Calculated properties

An O vacancy holding one H (charge 0; as H on metal; the missing O was bonded to 4 Zn; nearest metals Zn at 1.9 Å, Zn at 1.9 Å, Zn at 2.2 Å, Zn at 2.7 Å and Zn at 2.9 Å) in amorphous GaZnO_x (Ga/Zn = 1/5) was studied in LAK on r2SCAN geometries (remark: not checked against measurements; a learned potential made the glass; it may ionize in a larger cell; this form is never the stable one in HSE06), where its standard deviation of the whole ESR pattern from In, Ga and H hyperfine splittings equals 2.9 mT, its standard deviation of the whole ESR pattern from In, Ga and H hyperfine splittings (without the nucleus that adds most) equals 2.2 mT and its participation ratio of the spin (as a share of a cell of about 150 atoms) equals 0.057.

Within r2SCAN, an O vacancy with one H 3.7 Å away (charge 0; as H on metal; the missing O was bonded to 3 Ga; the metals nearest to the vacant site are Ga at 1.5 Å, Zn at 2.1 Å, Ga at 2.6 Å, Ga at 3.1 Å and In at 4.0 Å) in amorphous In-Ga-Zn oxide (In:Ga:Zn = 1:4:1) (remark: not checked against measurements; a learned potential made the glass; this form is never the stable one in HSE06) is found to have a standard deviation of the whole ESR pattern from In, Ga and H hyperfine splittings of 49.1 mT, a standard deviation of the whole ESR pattern from In, Ga and H hyperfine splittings (without the nucleus that adds most) of 7.0 mT and a participation ratio of the spin (as a share of a cell of about 170 atoms) of 0.039.